According to TPSS, rhombohedral Pd-Au compound PdAu in R-3m, rhombohedral has a mean density of states in a window of roughly ±0.2 eV centred on EF of 0.681 states/eV per atom and a mean carrier speed at the Fermi energy of 4.945 10⁵ m/s.
At the rev-vdW-DF2 level, HfZrTiSe6 in Cm shows a mean density of states in a window of roughly ±0.2 eV centred on EF of 0.182 states/eV per atom.
According to GGA-PBEsol, orthorhombic Al-Sc compound Al5Sc3 in Cmmm, orthorhombic (cell parameters taken from Mg5Sc3) has a mean density of states in a window of roughly ±0.2 eV centred on EF of 0.673 states/eV per atom.
According to HISS, orthorhombic Ni-Cu compound Ni2Cu3 in Immm, orthorhombic (+1% biaxial strain parallel to (100)) (remark: doubtful: the cells may be in different spin or electronic states, so their differences needn't come from the stated change) has a mean density of states in a window of roughly ±0.2 eV centred on EF of 0.242 states/eV per atom, a spin polarisation in the vicinity of the Fermi level of -15.80 %, a largest single-site spin moment (m_max) of 0.976 Bohr magnetons and a strain energy of 38.70 meV atom⁻¹.
According to GGA-PBEsol, V6Pb2O in P-3m1 (on the lattice of Ti6Pb2O) has a mean density of states in a window of roughly ±0.2 eV centred on EF of 0.877 states/eV per atom.
According to BLYP, YZn3Al2 in Cmmm has a mean density of states in a window of roughly ±0.2 eV centred on EF of 0.442 states/eV per atom.
According to rVV10, rhombohedral Ti2Se3 (titanium selenide) in R-3m, rhombohedral (+1% strain applied along the [11-20] axis) has a mean density of states in a window of roughly ±0.2 eV centred on EF of 1.072 states/eV per atom, a strain energy of 0.395 meV atom⁻¹ and a longitudinal stress in uniaxial tension (+) or compression (−) of 0.817 GPa.
According to mBEEF, alpha-Sr2VO4 in I4/mmm (-0.75% biaxial strain in the (001) plane) has a mean density of states in a window of roughly ±0.2 eV centred on EF of 0.243 states/eV per atom, a spin polarisation in the vicinity of the Fermi level of 99.51 % and a largest single-site spin moment (m_max) of 1.053 Bohr magnetons.
At the GGA-PBEsol level, V4IrNi3 in R-3m (at 4.5 GPa) shows a mean density of states in a window of roughly ±0.2 eV centred on EF of 1.173 states/eV per atom, a spin polarisation in the vicinity of the Fermi level of -16.52 % and a largest single-site spin moment (m_max) of 0.393 Bohr magnetons.
At the r²SCAN-L level, HfTi5Sn4 in P4/m (+1.5% biaxial strain in the (001) plane) shows a mean density of states in a window of roughly ±0.2 eV centred on EF of 0.915 states/eV per atom.
At the MS2 level, PdIn in P6/mmm shows a mean density of states in a window of roughly ±0.2 eV centred on EF of 0.399 states/eV per atom.
At the HISS+SOC level, tetragonal TaF4 (tantalum fluoride) in I4/mmm, tetragonal shows a mean density of states in a window of roughly ±0.2 eV centred on EF of 0.252 states/eV per atom.
At the DFT-LDA level, monoclinic Ti2PtSe6 (titanium platinum selenide) in C2/m, monoclinic (pressurized to 1.5 GPa) shows a mean density of states in a window of roughly ±0.2 eV centred on EF of 0.267 states/eV per atom.
At the r²SCAN level, orthorhombic La-Pt-Ag compound La2Pt3Ag3 in Amm2, orthorhombic (+1.2% biaxial strain parallel to (001)) shows a mean density of states in a window of roughly ±0.2 eV centred on EF of 0.465 states/eV per atom, a strain energy of 2.614 meV atom⁻¹ and a mean biaxial stress (tension positive) of 1.641 GPa.
According to r²SCAN, Ti2Fe in I4/mmm (+0.5% biaxial strain in the (110) plane) has a mean density of states in a window of roughly ±0.2 eV centred on EF of 1.078 states/eV per atom, a mean carrier speed at the Fermi energy of 2.609 10⁵ m/s, a strain energy of 0.316 meV atom⁻¹ and a mean biaxial stress (tension positive) of 1.117 GPa.
At the MGGAC level, hexagonal ZrO (+1% biaxial strain parallel to (0001)) shows a mean density of states in a window of roughly ±0.2 eV centred on EF of 0.028 states/eV per atom.
According to HSE, tetragonal CaIn2Sb (calcium indium antimonide) in P4/mmm, tetragonal (cell parameters taken from CaIn2Bi) has a mean density of states in a window of roughly ±0.2 eV centred on EF of 0.377 states/eV per atom.
At the r²SCAN level, orthorhombic Ti-In compound Ti5In in Cmmm, orthorhombic shows a mean density of states in a window of roughly ±0.2 eV centred on EF of 1.272 states/eV per atom.
At the OFR2 level, tetragonal Ta-Nb-Mo compound TaNbMo8 in P4/m, tetragonal (+1% biaxial strain parallel to (100)) shows a mean density of states in a window of roughly ±0.2 eV centred on EF of 0.499 states/eV per atom.
According to GGA-PBEsol, gamma''-NbNi3 in I4/mmm, tetragonal (-2% strain applied along the [001] axis) has a mean density of states in a window of roughly ±0.2 eV centred on EF of 0.423 states/eV per atom, a mean carrier speed at the Fermi energy of 4.026 10⁵ m/s, a strain energy of 3.376 meV atom⁻¹ and a longitudinal stress in uniaxial tension (+) or compression (−) of -4.263 GPa.
At the DFT-LDA level, orthorhombic Ir-Co compound Ir3Co4 in Immm, orthorhombic shows a mean density of states in a window of roughly ±0.2 eV centred on EF of 1.465 states/eV per atom, a spin polarisation in the vicinity of the Fermi level of 2.77 % and a largest single-site spin moment (m_max) of 0.777 Bohr magnetons.
At the OFR2 level, hexagonal Eu-Au-Bi compound EuAuBi in P63/mmc, hexagonal (remark: doubtful: the average over energy may be far from the value at the Fermi level itself, and can even change the other way) shows a mean density of states in a window of roughly ±0.2 eV centred on EF of 1.264 states/eV per atom and a spin polarisation in the vicinity of the Fermi level of 92.75 %.
At the r²SCAN level, Ca2Ni6SnC in R-3m (+1.2% biaxial strain in the (0001) plane) (remark: doubtful: the average over energy may be far from the value at the Fermi level itself, and can even change the other way) shows a mean density of states in a window of roughly ±0.2 eV centred on EF of 0.521 states/eV per atom.
According to r²SCAN, tetragonal Zr-Pd-Ag compound ZrPdAg in I4mm, tetragonal has a mean density of states in a window of roughly ±0.2 eV centred on EF of 0.418 states/eV per atom, a mean carrier speed at the Fermi energy of 4.994 10⁵ m/s, a shear modulus (VRH average) of 51.12 GPa, a VRH-averaged elastic modulus E of 137.0 GPa, a stiffness matrix element C11 of 179.9 GPa and a stiffness matrix element C12 of 144.2 GPa.